DFT results

With PW6B95-D3(BJ)//ωB97X-D3(BJ), we obtain for an intermediate of the gas-phase ligand exchange PtH(CH3)(cod) + AlH3 → PtH2(cod) + AlH2(CH3) (singlet, with both the old and the new bonds; cod: 1,5-cyclooctadiene) (remark: not checked against measurements) a ΔH(298 K) relative to separated reactants of -94.8 kJ mol⁻¹.
With r²SCAN-D4//ωB97X-D3(BJ), we obtain for the Ta(CH₃O)(CH₃)₄···Al(CH₃O)(CH₃)₂ product complex formed by gas-phase ligand exchange between Ta(CH₃O)₂(CH₃)₃ and Al(CH₃)₃ (singlet) (remark: not checked against measurements) a ΔH(298 K) relative to separated reactants of -93.0 kJ mol⁻¹.
With PW6B95-D3(BJ)//ωB97X-D3(BJ), we obtain for the reactant complex of the gas-phase ligand exchange MoH2(O)Cl2 + BH3 → MoH3(O)Cl + BH2Cl (singlet) (remark: not checked against measurements) a ΔH(298 K) relative to separated reactants of -72.5 kJ mol⁻¹.
Calculations on the entrance-channel complex of the gas-phase HfH(CH₃O)₃ + BH₃ → HfH₂(CH₃O)₂ + BH₂OCH₃ exchange reaction (singlet) with PW6B95-D3(BJ)//ωB97X-D3(BJ) (remark: not checked against measurements) yield a ΔH(298 K) relative to separated reactants of -212.5 kJ mol⁻¹.
With PBE0-D3(BJ)//ωB97X-D3(BJ), we obtain for an intermediate in the gas-phase ligand-exchange reaction PtH(CH₃)(CO)₂ + SiH₄ → PtH₂(CO)₂ + SiH₃CH₃ (singlet, whose only reacting bonds are the old Pt-C and the new Pt-H) (remark: not checked against measurements) a ΔH(298 K) relative to separated reactants of 2.2 kJ mol⁻¹.
With PBE0-D3(BJ)//ωB97X-D3(BJ), we obtain for the BCl(CH₂CH₃)₂···Zn(C₂H₅)Cl product complex formed by gas-phase ligand exchange between BCl₂CH₂CH₃ and Zn(C₂H₅)₂ (singlet) (remark: not checked against measurements) a ΔH(298 K) relative to separated reactants of -132.5 kJ mol⁻¹.
Calculations on the reactant complex of the gas-phase reaction Mo(MeCp)(CO)2(NO) + SiH(OSiH3)3 → MoH(CO)2(NO) + Si(OSiH3)3(cyclo[C(CH3)CHCHCHCH]) (singlet; second reactant: a molecular model of a hydride; surface modeled: silica) with PW6B95-D3(BJ)//ωB97X-D3(BJ) (remark: not checked against measurements) yield a ΔH(298 K) relative to separated reactants of -29.6 kJ mol⁻¹.
Calculations on the product complex of the gas-phase protolysis Ru(dmpd)2 + N2H4 → Ru(NH2NH)(dmpd) + Hdmpd (singlet; Hdmpd: 2,4-dimethyl-1,3-pentadiene, dmpd: 2,4-dimethylpentadienyl) with PW6B95-D3(BJ)//ωB97X-D3(BJ) (remark: not checked against measurements) yield a ΔH(298 K) relative to separated reactants of 59.0 kJ mol⁻¹.
Calculations on an intermediate of the gas-phase ligand exchange Ti(N(CH3)2)2Cl2 + BH3 → TiH(N(CH3)2)2Cl + BH2Cl (singlet, with both the old and the new bonds) with PBE0-D3(BJ)//ωB97X-D3(BJ) (remark: not checked against measurements) yield a ΔH(298 K) relative to separated reactants of -72.4 kJ mol⁻¹.
Calculations on the reactant complex of the gas-phase protolysis MoO2(CH3O)Br + CH3OH → MoO2(CH3O)2 + HBr (singlet) with PW6B95-D3(BJ)//ωB97X-D3(BJ) (remark: not checked against measurements) yield a ΔH(298 K) relative to separated reactants of -41.1 kJ mol⁻¹.
With PBE0-D3(BJ)//ωB97X-D3(BJ), we obtain for the entrance-channel complex of the gas-phase WBr₅ + Al(CH₃)₃ → W(CH₃)Br₄ + Al(CH₃)₂Br exchange reaction (doublet) (remark: not checked against measurements; strong spin-orbit coupling is left out) a ΔH(298 K) relative to separated reactants of -36.9 kJ mol⁻¹.
With ωB97M-V//ωB97X-D3(BJ), we obtain for the reactant adduct in the vapor-phase protolysis step Al(CH₃)ClF + HF → AlClF₂ + CH₄ (singlet) (remark: not checked against measurements) a ΔH(298 K) relative to separated reactants of -52.6 kJ mol⁻¹.